Calculated properties

crystal  symmetry  functional  smallest principal effective mass of holes [m_e]  hole effective mass in the heaviest direction [m_e]  energy separation between the highest and second-highest valence bands at the VBM k-point [eV]  minimum interband spacing to the next-higher band over near-edge electron states [eV]  smallest separation ΔE_min to the next band for near-edge hole states [eV]
ordered PbZr₀.₅Ti₀.₅O₃  I4mm, tetragonal  a calculation of effective masses (r2SCAN on HSE06's structure, without spin-orbit coupling)  0.47  1.11  0.73  0.15  0.56
TaSe₂Br₂  C2/m, monoclinic  a calculation of effective masses (r2SCAN on HSE06+D3's structure, without spin-orbit coupling)  0.68  4.50  1.29  1.28  1.06